Simulation summary

TiCoNiGa in F-43m, Hf substituting for Ti (Hf_Ti), 1 in 8 by PBEsol → energy of substitution 0.20 eV
Cu3AsS4 in P-43m, Ir substituting for Cu, 1 in 12 by r2SCAN → energy of substitution 1.31 eV